Simulation summary

Crystal; Space group; Method; Result
Fe2Nb3; No. 123; r2SCAN; "electrons per atom (filled shells, Nb 4d) 4.3; band centre from the Fermi level (filled shells, Nb 4d) -2.29 eV; electrons per atom (filled shells, Fe 3d) 6.8; band centre from the Fermi level (filled shells, Fe 3d) -2.26 eV"
CaMg14CrO16; Pmmm; r²SCAN+U; "electrons per atom (filled shells, Cr 3d) 4.5; band centre from the valence band top (filled shells, Cr 3d) -2.84 eV; electrons per atom (filled shells, O 2p) 5.5; band centre from the valence band top (filled shells, O 2p) -5.95 eV"
GaSrLi; No. 139; r2SCAN; "electrons per atom (filled shells, Ga 4s) 1.4; band centre from the Fermi level (filled shells, Ga 4s) -5.76 eV; electrons per atom (filled shells, Ga 4p) 3.2; band centre from the Fermi level (filled shells, Ga 4p) -1.24 eV"
Sn2Ga6Zn; No. 12; r2SCAN; "electrons per atom (filled shells, Sn 5s) 1.3; band centre from the Fermi level (filled shells, Sn 5s) -7.15 eV; electrons per atom (filled shells, Sn 5p) 2.4; band centre from the Fermi level (filled shells, Sn 5p) -3.46 eV"
Pd2MgSi2; No. 69; r2SCAN; "electrons per atom (filled shells, Pd 4d) 9.3; band centre from the Fermi level (filled shells, Pd 4d) -4.32 eV; electrons per atom (filled shells, Si 3p) 3.1; band centre from the Fermi level (filled shells, Si 3p) -4.12 eV"
Zn2Pd3Ta; No. 123; r2SCAN; "electrons per atom (filled shells, Ta 5d) 4.0; band centre from the Fermi level (filled shells, Ta 5d) -2.47 eV; electrons per atom (filled shells, Pd 4d) 9.4; band centre from the Fermi level (filled shells, Pd 4d) -3.64 eV; electrons per atom (filled shells, Zn 3d) 10; band centre from the Fermi level (filled shells, Zn 3d) -7.59 eV"
RuAgSb6; C2/m; r²SCAN+rVV10; "electrons per atom (filled shells, Sb 5p) 3.3; band centre from the Fermi level (filled shells, Sb 5p) -3.26 eV"
RhLaSi; No. 62; r2SCAN; "electrons per atom (filled shells, Si 3p) 2.7; band centre from the Fermi level (filled shells, Si 3p) -3.12 eV"